Simulation summary

initially bare monoclinic HfO2(-111), then modified (O replaced by S: 5.3 per nm²), recoil ejection of HfS from the surface, kick along the outward normal to the group HfS as a whole with ligands that it shared with its neighbours, which has 3 Hf-O, 2 Hf-S and 1 S-Hf bonds to the surface and whose Hf lies 1.44 Å below the highest atom, 1.31 nm² cell at 0 K, one trajectory after a recoil of 19.02 eV, the departing fragment being the kicked atoms with any ligands that hung on them, less any that have broken away; r²SCAN molecular dynamics (remark: may be off, as the trajectory didn't conserve energy well); local magnetic moment of the ejected fragment (atomic spheres) at 13.92 fs 0.00 μB; local magnetic moment of the ejected fragment (atomic spheres) at 25.35 fs 0.00 μB; local magnetic moment of the ejected fragment (atomic spheres) at 39.99 fs 0.00 μB; local magnetic moment of the ejected fragment (atomic spheres) at 56.08 fs 0.00 μB; local magnetic moment of the ejected fragment (atomic spheres) at 72.29 fs 0.00 μB; local magnetic moment of the ejected fragment (atomic spheres) at 90.06 fs 0.00 μB
SiH₄* → SiH₃* + H* on Mo(321) precovered with 6.3 I/nm², 1.11 nm² surface supercell; rev-vdW-DF2 (remark: this method missed its lab check on clean surfaces' barriers); reverse reaction barrier with respect to separately adsorbed products 1.20 eV; transition-state energy relative to the gas-phase reactant -1.02 eV
AlSb [No. 216], germanium-for-aluminum substitution, 1E20 defects/cm3 of charge -1, Ge shifted off its lattice site (interstitial-like, adjacent vacancy), phonon scattering by carriers not included; PBEsol (partly with r²SCAN force constants) + T-matrix and Boltzmann transport (remark: the same calculation in r2SCAN missed its lab check on dopants that give free carriers; the defect's scattering is probably a little low; from a small supercell, whose images affect the defect strongly); mean inverse phonon lifetime at 0.5 THz from defect-induced force-constant changes alone 0.17 ns⁻¹; mean inverse phonon lifetime at 1 THz from defect-induced force-constant changes alone 6.7 ns⁻¹; mean inverse phonon lifetime at 1.5 THz from defect-induced force-constant changes alone 90 ns⁻¹; mean inverse phonon lifetime at 2 THz from defect-induced force-constant changes alone 86 ns⁻¹; mean inverse phonon lifetime at 3 THz from defect-induced force-constant changes alone 73 ns⁻¹
HF/H₃O⁺-mediated cleavage of the Sn–N bond in aqueous solution (oxidised tin nitride surface modelled as a SnF₃-NHSn(OH)₃ cluster), 3 extra explicit H2O, [preassociated etchant] = 1 M, via initial coordination of the entering group to the metal; ωB97M-V/SMD//B3LYP-D4 (remark: this method missed its lab check; includes the metal's uptake of water; the metal may hold too few waters; forms with a further bridge, which can be much lower, were left out); G_rel of the reactant complex (RC) at 25 °C, with the infinitely separated reactants set to zero -183.0 kJ/mol; G(TS1) − ΣG(isolated reactants) at 25 °C (Sn–F bond formation and 2 H transfers) -134.5 kJ/mol; intermediate free energy referenced to the free reactants (bond not yet broken, entering group other than water bonded to the metal, 25 °C) -212.6 kJ/mol; Gibbs free energy ΔG at 25 °C of the second transition state, in which the Sn–N bond breaks and H is transferred, referenced to infinitely separated reactants -124.6 kJ/mol; G(product complex) − G(separated reactants) at 25 °C -244.4 kJ/mol
cristobalite-like GeSe₂ [No. 122], vanadium-for-germanium substitution, optimal growth conditions for doping, V at -2.57 eV and Ge at -0.89 eV on a chemical-potential scale where the pure elements are 0; r²SCAN+rVV10 with HSE06 band edges (remark: a lower state may be missing; the defect may not keep this charge in a larger cell; an unsure finite-size correction; not checked against measurements); charge-state -4 formation energy (EF at the VB maximum) 9.47 eV
Ga-Zn-O in the amorphous phase (Ga:Zn at. ratio 2:1), Ga atom (with a share of the trapped electrons; neighbours O at 1.95, 1.97 and 2.03 Å; nearest metal Zn at 2.41 Å; 1.56 Å from the defect) at an O vacancy (charge 0; the missing O was bonded to 2 Ga and 1 Zn; nearest metals Zn at 1.3 Å, Ga at 1.6 Å, Ga at 2.8 Å, Ga at 3.2 Å and Ga at 3.5 Å); HSE06 ΔSCF on r²SCAN geometries (remark: not checked against measurements; a learned potential made the glass; includes a lasting rearrangement of the glass); gallium 2p core-level binding energy minus its mean value in the film without defects -0.07 eV
CH₃N* dissociation to CH₂N* + H* on the (110) face of Al-terminated D0₂₃ (ZrAl3-type) ZrAl₃; rev-vdW-DF2 (remark: not checked against measurements); reaction energy with each species adsorbed separately 0.23 eV
oxygen vacancy with an added fluorine atom near the interface of amorphous Al₂O₃ deposited on β-Ga₂O₃(2̄01), 0.7 Å into the a-Al₂O₃ from interface 2; HSE06 (remark: one site in one model); total spin moment in charge state +1 0.00 μB; length of the shortest bond formed by the F atom, with Al, charge state +1 1.979 Å; net atomic charge on the F atom from IAO population analysis, charge state +1 -0.45 e
undercoordinated Si atom with three C neighbours near the interface of 4H-SiC/SiO₂ on the polar faces of the 4H-SiC, 0.8 Å into the 4H-SiC from interface 1, the Si face, (0001), of 4H-SiC against SiO2, total charge 0, reaction: Si-H → bare Si + H on a nearby anion; HISS (remark: one path at one site in one model; the same calculation in HSE06 missed its lab check); barrier for the forward reaction 3.30 eV; ETS − EFS 0.11 eV; energy difference between final and initial states, E_f − Ei 3.19 eV
F dopant at the O site of amorphous Ga-Zn-O with cation ratio Ga:Zn = 1:2, O position with first-shell Ga at 1.83, 1.85 Å and Zn at 1.99 Å in the undefected host, EF at the CB minimum, (1/2)F₂ and (1/2)O₂ as energy references; DD-PBE0 (remark: a learned potential made the glass; not checked against measurements; one site in one model; includes a lasting rearrangement of the glass); defect formation energy, q = +1 0.36 eV
CuAu-type In₀.₅Ga₀.₅As, silver-for-gallium substitution, M_tot = 0 μ_B at q = 0, M_tot = 1 μ_B at q = -1; HSE06 + one-dimensional multiphonon theory (remark: the spin is unsure; from an extrapolated curve; other routes probably dominate; depends on where the coupling is taken; such values missed their lab check badly, and real capture can be far faster); direct multiphonon-emission cross section for valence-band hole capture at 300 K, q = -1 1.8e-16 cm²; direct multiphonon-emission cross section for valence-band hole capture at 150 K, q = -1 1.8e-16 cm²; direct multiphonon-emission cross section for valence-band hole capture at 450 K, q = -1 1.6e-16 cm²; direct multiphonon hole capture coefficient at 300 K for the defect in charge state -1 3.2e-09 cm³/s; local Arrhenius activation energy of the cross-section for capturing a hole at charge -1, near 300 K 0.00 eV
OH-covered bixbyite In₂O₃(111), bridging OH site density 3.4 per nm², reaction O-Sn(tBu)(NMe2)2* + H2O → O-Sn(tBu)(NMe2)(OH)* + HNMe2 (co-reactant's ligand exchange; following O-H* + Sn(tBu)(NMe2)3 → O-Sn(tBu)(NMe2)2* + HNMe2; the grafted Sn is bonded to one O of the surface), surface cell area 1.78 nm²; r²SCAN+rVV10 (remark: not checked against measurements); adsorption energy of the reactant before it reacts (negative values mean binding) -0.80 eV; ΔE_rxn from the separated reactants to the separated products 0.11 eV; overall reaction energy at the best site found, separated reactants to separated products -0.24 eV; energy of the adsorbed products relative to the separated reactants, before desorption -0.28 eV; energy required to desorb the gaseous product 0.39 eV
attack of O* on Pt(acac)* forming Pt(CH₃C(O)CHC(CH₂)O)* and OH* on platinum (111), acac: acetylacetonate; RPBE//rev-vdW-DF2 (remark: this method puts whole depositions too far uphill); reaction energy with each species adsorbed separately 0.66 eV
a 5-layer stack of WS2 in AbA BcB CbC BaB AcA stacking, sites lettered from the bottom, anions in capitals; rev-vdW-DF2 (remark: not checked against measurements; this method probably binds layers somewhat too strongly); binding energy per interface between layers 22.63 meV/Å^2
4H-SiC, complex formed by an oxygen-for-carbon substitution and a sulfur-for-carbon substitution, energetically preferred configuration in each charge state; DD-r²SCAN (remark: not checked against measurements); defect relaxation volume in charge state +2 at EF = E_VBM 10.5 Å3; defect relaxation volume in charge state +2 at EF = E_CBM 11.4 Å3; strain derivative of the defect formation energy, dE_f/dε, for biaxial tension in the (001) plane, q = +2, EF at the VBM -341 meV/%; dE_f/dε for uniaxial stress ∥ [100] (ε > 0 in tension, q = +2, EF = E_VBM, min. over orientations) -273 meV/%; max. dE_f/dε over orientations (uniaxial stress ∥ [100], tensile ε > 0, q = +2, EF = E_VBM) -46 meV/%
reaction TiCpCl3* + H* → TiCpCl2* + HCl* on Al-terminated γ-TiAl(110) precovered with 6.6 H per nm², 1.37 nm² surface supercell; harmonic transition-state theory on RPBE//rev-vdW-DF2 (remark: the layer rearranges into a lower form than its reference; the layer has a lower arrangement that the search missed; the path's real top is probably higher; only an estimate, as no saddle converged; may be too fast, as any rise to the separated fragments isn't counted); log10 of the forward rate constant in s⁻¹ at 200 °C, per site at unit coverages -1.8; log10 of the forward rate constant in s⁻¹ at 300 °C, per site at unit coverages 1.1; log10 of the forward rate constant in s⁻¹ at 400 °C, per site at unit coverages 3.2